With HSE06 on r²SCAN+rVV10 geometries, we obtain for monoclinic (P21/c) Hf0.5Zr0.5O2 with Al on 6.25% of the cation sites and compensating vacancies on 1.56% of the O sites (clamped to the polar phase's (111) plane at +2% biaxial strain, in its own lowest orientation, one quasi-random Hf15Zr15Al2O63 cell) (remark: not checked against measurements) a highest filled level relative to the polar Pca21 film's (aligned at the anions) of -0.10 eV and a lowest empty level relative to the polar Pca21 film's (aligned at the anions) of 0.25 eV. Calculations on the sublimation Ga2(C7H17N2O)2(Me)4(s) → Ga2(C7H17N2O)2(Me)4(g) (C7H17N2O has SMILES CN(C)CC([O-])CN(C)C) (molecular crystal, space group P-1, 1 formula unit per primitive cell, hypothetical packing copied from the In analogue, an ordered model of a disordered crystal) with r²SCAN+rVV10//rev-vdW-DF2 (remark: the same calculation in rev-vdW-DF2 missed its lab check on differences between like compounds) yield a static sublimation energy (no vibrations) of 149.3 kJ/mol and a sublimation enthalpy at 298 K (estimated as the static energy minus 2RT) of 144.4 kJ/mol. Calculations on the reaction Si-O + H2O → Si-OH + H-O of one molecule with one Si-O bond in fluorosilicate glass (SiOF) with 7% F (modelled as Si36F8O68) (at one 1.62 Å bond picked as typical, with the attacked Si bonded to 4 O, and the leaving O to 2 Si at an angle of 150° to the bond) with r²SCAN on r²SCAN+rVV10 geometries (remark: not checked against measurements; the glass is a bond-switching model) yield an energy of the molecule beside the bond before it reacts (relative to the free gas and the empty glass) of -0.30 eV. Calculations on the P21/c monoclinic phase of Hf0.5Zr0.5O2 with Mg dopants at 9.38% of cation sites and charge-neutralizing O vacancies at 4.69% of sites (0 GPa, Zr15Hf14Mg3O61 quasirandom supercell, single configuration) with HSE06 on r²SCAN+rVV10 geometries (remark: not checked against measurements) yield an energy relative to the polar Pca21 phase of -61.0 meV per formula unit. Calculations on the reaction Si-C + H2S → Si-SH + H-C of one molecule with one Si-C bond in hydrogenated amorphous SiCN with 39 atomic percent hydrogen (simulated as Si36N22C28H54) (site selected as typical, Si–C distance 1.84 Å, first shell of 2 N and 2 C for the attacked Si, 2 H and 2 Si for the leaving C, Si–C–neighbor angles 106°, 113°, 114°) with PBE0-D3(BJ) on r²SCAN+rVV10 geometries (remark: not checked against measurements; the glass is a bond-switching model) yield an energy of the molecule beside the bond before it reacts (relative to the free gas and the empty glass) of 0.57 eV. With r2SCAN meta-GGA, we obtain for a free-standing 0.44 nm thick (100) film of Co1 Si1 (P213) (at 300 K, transport along the less conducting in-plane <100> axis, 8 atomic layers thick, two Co/Si surfaces each cut 1.32 Å above the adjacent Co/Si layer) (remark: not checked against measurements; magnetic here, unlike the bulk, perhaps spuriously; functionals differ widely on its moments) a ballistic conductance per width of 1.08 G₀/nm, a ballistic conductance per cross-sectional area of 0.190 ×10¹⁵ S/m², a ratio to the bulk's ballistic conductance per area of 2.89, a ratio to the bulk's conductivity (at the same constant relaxation time) of 4.57 and a share of the ballistic conductance in the majority spin channel of 57 %. Calculations on a substrate-free Hf0.5Zr0.5O2 film 8 cation layers thick, cut parallel to the (-101) plane of the monoclinic P21/c crystal (alternating planes of hafnium and zirconium, oxygen atoms added as peroxide, 1 on each face per 35 Å² cell) with r²SCAN+rVV10 (remark: not checked against measurements) yield a surface energy (mean of both faces, relative to the crystal and free O2 at 0 K) of 1.8 J/m², an energy relative to the bulk monoclinic (P21/c) phase and free O2 at 0 K of 491.6 meV per cation, an energy change from the bare film (per O added as a peroxide, taking up O2, negative if favorable) of 0.158 eV, a magnitude of the difference between its faces' vacuum levels of 1.17 eV and a change in ionisation energy from the bare film (from the bulk band edge, mean of both faces) of 0.99 eV. With optB88-vdW//r²SCAN+rVV10, we obtain for bis(cyclopentadienyl)ruthenium adsorbed on fluorine-terminated TiN(111) with fluorine on every site that the next nitrogen layer would occupy (0.93 nm² surface unit cell) (remark: not checked against measurements) a molecular adsorption energy (negative if bound) of -0.58 eV.